PET-OMat-S (machine-learned potential) run on NdPdPb2 (space group Cmcm) finished: volume = 27.2 Å³/atom